| formula | space group | system | method | remark | result |
|---|---|---|---|---|---|
| La-doped monoclinic HfO2 (P21/c) with La on 18.8% of cation sites and charge-compensating vacancies on 4.69% of O sites | - | stress-free, one quasi-random Hf26La6O61 cell | r²SCAN+rVV10 | not checked against measurements | average high-frequency dielectric constant ε∞ 4.48 |
| Al2Sc | No. 227 | Sc antisite on the Al site (Sc_Al) | RPBE + defect scattering theory | not checked against measurements | residual resistivity per atomic percent in the dilute limit 34.5 μΩ cm per at.% |
| fcc Ir(100) roughened by a half-monolayer strip of its own atoms between two straight steps | - | steps about 13.6 Å apart, 74 Å² surface cell | PBEsol+SOC + Boltzmann transport | the same calculation in r2SCAN missed its lab check | diffusivity of surface scattering, 1 - p (0 if perfectly specular) 0.554; surface-scattering contribution to the resistivity–thickness product per surface, thick-film limit, averaged over current directions 4.26 μΩ cm nm; product of film thickness and extra resistivity from each surface of a thick film, in the [011] direction along the step edges 3.36 μΩ cm nm; surface-scattering resistivity × thickness per surface of a thick film, for transport across the steps along [01-1] 5.17 μΩ cm nm |
| beta-SiC | - | Ca-on-C substitution (Ca_C) | HSE06 | a less sure level; may be too deep | ε(+/0) − Ev 2.09 eV; Ec − ε(+/0) 0.13 eV |
| gas-phase dissociation SnMe2(OH)2⁻ → SnMe2(OH) + OH⁻ | - | - | ωB97M-V//ωB97X-D3(BJ) | not checked against measurements | ΔE_diss(0 K) 2.35 eV |
| gas-phase dissociative ionization e⁻ + InMe2(GeH3) → InMe(GeH3) + CH3⁺ + 2 e⁻ | - | - | B2GP-PLYP-D3(BJ)//ωB97X-D3(BJ) | not checked against measurements | thermodynamic threshold (T = 0 K) 12.36 eV |
| protonolysis reaction Ir(CH2CHCH2)(CO)3(g) + HCOOH(g) → Ir(HCOO)(CO)3(g) + CH3CHCH2(g) | - | - | ωB97X-D3(BJ) | - | interatomic distance R(Ir-O) of the newly created bond in the first product 2.04 Å; Ir-O Mayer BO (bond formed, product 1) 0.55; charge on Ir in the first product from Hirshfeld population analysis 0.06 e; d(H–C) of the new bond in the second product 1.10 Å; Mayer bond order of the second product's new hydrogen–carbon bond 0.96 |
| amorphous phase of InGaZnO4 (3 K/ps quench) | - | O atom (bonded to 1 In, 1 Ga and 1 Zn; 2.90 Å from the defect) at an O vacancy holding one H (charge +1; as H on metal; the missing O was bonded to 2 In and 1 Zn; nearest metals Zn at 1.8 Å, In at 2.1 Å, In at 2.1 Å, Ga at 3.3 Å and Zn at 3.5 Å) | LAK on r²SCAN geometries | such values missed their lab check; a learned potential made the glass | ¹⁷O C_Q 5.22 MHz |
| ZnO | - | Au-on-Zn substitution (Au_Zn), charge 0, spin 1/2, about Cs symmetry, nucleus: O with 3 Zn at 1.97 to 1.98 Å and 1 Au at 2.25 Å, 2.25 Å from the atom with the most spin | HSE06 | - | PAW-sphere p spin population of the atom 0.195 electrons |
| (2×1)-reconstructed Si0.5Ge0.5(100) surface with every dimer atom capped by a single Cl, after adsorbing 0.8 × 10¹⁴ O atoms/cm² | - | 1.23 nm² cell | r²SCAN+rVV10 | a rebuilt layer, which a real surface needn't reach; from a provisional projection; one random arrangement of the alloy | average ICOHP of intact back bonds to Ge and Si before modification, for surface Si that bonds to 1 added O -5.25 eV; post-modification mean ICOHP of intact back-bonds to Ge and Si at surface Si sites with 1 added O -5.40 eV |
| unsupported (001) nanosheet comprising 8 cationic layers of orthorhombic Pca21-HfO2 | - | polar axis c, with 1 × (OH⁻ added on the positive face and H⁺ added on the negative face) per 26 Å² cell | PBEsol on r²SCAN+rVV10 geometries | not checked against measurements; rough, as the bare film leaves this phase | reaction energy relative to the bare film per pair of charges added to the surfaces, with uptake of H2O (negative if favorable) -0.545 eV |
| LaAl4 | No. 139 | r2SCAN structure | LAK + Boltzmann transport with a constant relaxation time | the same calculation in r2SCAN missed its lab check on Hall coefficients for a constant mean free path | 295 K ordinary Hall coeff. (low field, B along a, − for electrons, + for holes) 3.55 ×10⁻¹⁰ m³/C; low-field ordinary Hall coefficient RH at 295 K for B ∥ c 6.43 ×10⁻¹⁰ m³/C; directional mean of the ordinary Hall coefficient for ωcτ ≪ 1 at 295 K (RH < 0 for electrons) 4.51 ×10⁻¹⁰ m³/C |
| subsurface interstitial H under the Al-terminated Al3Ti(110) surface | - | 1.4 H atoms/nm², most stable site 2.15 to 4.3 Å deep | rev-vdW-DF2 | - | maximum host-atom displacement 0.11 Å; host deformation energy 0.11 eV |
| reaction Mo((CH3)3CN)(N(CH3)2)2* → Mo(N(CH3)2)2* + (CH3)3CN* on Mo(111) | - | - | harmonic transition-state theory on rev-vdW-DF2 | this method missed its lab check on barriers | log10 k_fwd (s⁻¹) at 200 °C 9.0; log10 k_fwd (s⁻¹) at 300 °C 9.7; log10 k_fwd (s⁻¹) at 400 °C 10.2 |
| gaseous CF3 | - | name: trifluoromethyl radical | ωB97M-V//ωB97X-D3(BJ) | - | adiabatic ionisation energy 8.91 eV; AEA 1.84 eV |
| a 4-atom Au cluster on a free monolayer of MoS2, with one top S in 16 missing | - | lowest form found, unreacted with the surface | rev-vdW-DF2 | the same calculation in r2SCAN+rVV10 missed its lab check; each separated part has a vacancy of its own | energy released per atom when isolated adatoms aggregate into the cluster (positive if exothermic) -0.43 eV; single-atom removal energy, referenced to an isolated adatom on the surface -0.57 eV; fragmentation energy into adsorbed clusters of 2 and 2 atoms -0.71 eV |
| aqueous-phase conversion of [Si(C6H4O2)2(OH)2]²⁻ to [Si(C6H4O2)3]²⁻ with uptake of one C6H6O2 and release of 2 H2O | - | ligand, in any protonation state: catecholate | ωB97M-V/SMD//B3LYP-D4 with 12 explicit outer waters | not checked against measurements, and ωB97M-V/SMD's mean absolute error on binding constants is 1.8 log units | log_10 K (25 °C) 9.3; standard Gibbs free energy of reaction at 25 °C -53.2 kJ mol⁻¹ |
| shorted TiN/BaTiO3/TiN ferroelectric capacitor (tetragonal P4mm film, all layers (001)-oriented) | - | 17 cation planes thick, ending in TiO2, rock-salt TiN strained to fit the film, abrupt single-domain model | PBEsol on r²SCAN+rVV10 geometries | the same calculation in HSE06 missed its lab check; the electrode is strained by up to 6.1%; carriers spilled into the film in r2SCAN+rVV10, so barriers and fields reflect a pinned band edge, not the interface | electron Schottky barrier height with polarization pointing away from the interface -0.09 eV; conduction-band offset from the electrode Fermi level (P toward the interface) -0.27 eV; φBp at the interface where P points from the electrode into the film 1.90 eV; p-type SBH (polarization into the interface) 2.09 eV |
| aqueous-phase scission of the vanadium–oxygen bond in VO(OH)2-OVO(OH)2 (a molecular model for V2O5) by the F⁻ ion | - | 3 further explicit waters, etchant at 1 mol/L, a path on which the metal first binds the new group | PBE0-D3(BJ)/SMD//B3LYP-D4 | this method missed its lab check; includes the metal's uptake of water; the metal may hold too few waters; forms with a further bridge, which can be much lower, were left out | Gibbs free energy of the reactant complex relative to the separated reactants at 25 °C -8.3 kJ mol⁻¹; ΔG‡(TS1) vs. separated reactants (V–F formation + H transfer, 25 °C) 21.1 kJ mol⁻¹; ΔG(INT1) at 25 °C relative to separated reactants (scissile bond intact, incoming non-water ligand coordinated to the metal) -24.6 kJ mol⁻¹; Gibbs free energy of the second intermediate (bond intact, new non-water ligand on the metal) relative to the separated reactants at 25 °C -1.7 kJ mol⁻¹; free energy of the third transition state (V-O bond breaking) with respect to the isolated reactants at 25 °C 22.3 kJ mol⁻¹; product-complex free energy at 25 °C, referenced to the free reactants -1.8 kJ mol⁻¹ |
| TiN(111) with a full monolayer of O at the next-layer N lattice sites and 1/3 ML H bonded to O | - | reaction O-H* + AlMe2(OiPr) → O-AlMe(OiPr)* + CH4 (AlMe2(OiPr) = isopropoxodimethylaluminium), 0.93 nm² cell | r²SCAN+rVV10 | this method missed its lab check on barriers | transition-state energy relative to the separated reactants -1.98 eV |
| gaseous VF5 | - | name: vanadium pentafluoride | ωB97M-V without VV10//ωB97X-D3(BJ) | - | dipole moment 0.01 D |
| electron-attachment-induced CF3 loss from gas-phase As(CF3)2 giving As(CF3)⁻ | - | - | PBE0-D3(BJ)//ωB97X-D3(BJ) | not checked against measurements | thermodynamic threshold (T = 0 K) 0.69 eV |
| amorphous Ga2O3 | - | Ga atom (bonded to 5 O; 3.67 Å from the defect) at an O vacancy (charge 0; the missing O was bonded to 2 Ga; nearest metals Ga at 1.3 Å, Ga at 1.6 Å, Ga at 3.0 Å, Ga at 3.5 Å and Ga at 3.7 Å) | r²SCAN | not checked against measurements; a learned potential made the glass; includes a lasting rearrangement of the glass; with the core hole its sign may differ | ΔEB(Ga 1s, initial state) with respect to the pristine-film Ga average -0.22 eV; Ga 1s binding energy shift in the initial-state approximation, relative to the same atom without the defect 0.02 eV |
| F at the coincidence interface of Ir(111) with N-terminated TiN(111) | - | most stable site, one solute atom per 1.02 nm², matched at 16:13 surface cells, rotated by 13.9°, TiN strained by 0.8% and 0.8% | r²SCAN | an idealized interface, with no sites tried inside the TiN | minimum F-Ir distance from the solute 1.95 Å; minimum F-N distance from the solute 2.31 Å; net Bader charge of the F solute -0.63 e; Voronoi atomic volume of segregated F 19.9 Å3 |
| gas-phase dissociation TaF5(OH2)⁺ (rearranged) → TaF5⁺ + H2O | - | - | ωB97M-V//ωB97X-D3(BJ) | not checked against measurements | ΔE_diss(0 K) 2.40 eV |
| unsupported (100) nanosheet comprising 6 cationic layers of orthorhombic Pca21-ZrO2 | - | polar axis c, 1×2 cell, bare, doped with 2 Y for Zr and 1 O vacancy per 51 Å² cell, dopants in the second cation layer | r²SCAN+rVV10 | not checked against measurements; the doped film is only metastable; the k-mesh can miss a band edge | ionization potential (IP) at the face nearest the dopants 7.18 eV; IP (far surface) 7.58 eV; E_vac − E_CBM at the surface near the dopants 3.42 eV; EA (far face) 3.81 eV; calculated bandgap (counting any surface states) 3.77 eV |
| conversion of cyclic CH2CHCHCHCHCH to open-chain CH2CHCHCHCHCH (both adsorbed) on Cu(111) | - | - | RPBE//rev-vdW-DF2 | - | ETS − EIS, with the adsorbed reactant as initial state 1.89 eV |
| aqueous Ti-O scission with NH3 as the etching species (Ti(OH)3-OTi(OH)3 cluster for TiO2) | - | 3 further explicit waters, etchant at 1 mol/L, a path on which the metal first binds the new group | ωB97M-V/C-PCM//B3LYP-D4 | this method missed its lab check; includes the metal's uptake of water; the metal may hold too few waters; forms with a further bridge, which can be much lower, were left out | Gibbs free energy of the reactant complex relative to the separated reactants at 25 °C -11.5 kJ mol⁻¹; ΔG of TS1 for Ti-N bond formation at 25 °C with respect to the separate reactants 29.6 kJ mol⁻¹; ΔG(INT1) at 25 °C relative to separated reactants (scissile bond intact, incoming non-water ligand coordinated to the metal) 4.0 kJ mol⁻¹; ΔG of TS2 vs. separated reactants (H transfer, 25 °C) 43.3 kJ mol⁻¹; Gibbs free energy of the second intermediate (bond intact, new non-water ligand on the metal) relative to the separated reactants at 25 °C 18.0 kJ mol⁻¹; free energy of the third transition state (Ti-O bond breaking) with respect to the isolated reactants at 25 °C 45.5 kJ mol⁻¹ |
| gaseous Ti(NH2)(NMe2)⁻ | - | doublet, anion of: amido(dimethylamido)titanium | ωB97X-D3(BJ) | - | min. Ti-N distance (centre to ligand) 1.951 Å; longest Ti(center)–N(ligand) distance 1.962 Å; angle subtended at Ti by two N atoms 132 degrees |
| In-Ga-Zn oxide (amorphous, 1:2:1 metal atomic ratio) | - | Zn atom (neighbours O at 1.94, 1.96, 1.97 and 2.31 Å; H at 1.69 Å; nearest metal Zn at 3.10 Å; 1.69 Å from the defect) at interstitial H (charge 0; as H on metal; nearest metals Zn at 1.7 Å, Zn at 2.6 Å, Ga at 2.9 Å, Ga at 3.2 Å and Zn at 3.3 Å) | r²SCAN | a learned potential made the glass; the structure isn't a minimum in HSE06; the isotropic part lacks core polarization; this form is never the stable one in HSE06 | isotropic ⁶⁷Zn hyperfine coupling constant -14.0 MHz; principal value of A(⁶⁷Zn) with the smallest magnitude 9.0 MHz; ⁶⁷Zn HFC tensor principal value of intermediate magnitude -19.5 MHz; largest-magnitude principal value of the ⁶⁷Zn hyperfine tensor -31.6 MHz |
| encounter complex of TiBr4 and (CH3)3CNH2 in the gas-phase protolysis yielding Ti((CH3)3CNH)Br3 and HBr | - | singlet | ωB97X-D3(BJ) | - | d(Ti–Br) for the bond broken by the reaction 2.37 Å; MBO of the Ti–Br bond that breaks in the reaction 1.11; d(H–N) for the bond broken by the reaction 1.02 Å; MBO of the H–N bond that breaks in the reaction 0.95; d(Ti–N) for the bond formed by the reaction 2.31 Å; Mayer bond order (MBO) of the Ti–N bond created during the reaction 0.43 |
| O at an interstitial site in amorphous In-Ga-Zn oxide (In:Ga:Zn = 2:1:3 at. ratio) | - | at a site where it rests at charge 0 as a peroxide ion, with O bonded to Zn at 1.90 Å, Zn at 2.05 Å, and O bonded to Zn at 2.08 Å, Zn at 2.12 Å, In at 2.14 Å | HISS | a learned potential made the glass; not checked against measurements, and a related check on crystals missed; one site in one model | Ec − ε(0/2-) 1.41 eV; ε(0/2-) − Ev 1.76 eV |